Calculated properties

* ScSnZn [Pnma, No. 62], (001) facet, 12.3 Å film: LDA density of states within about 0.2 eV of the Fermi level 0.577 states/eV per atom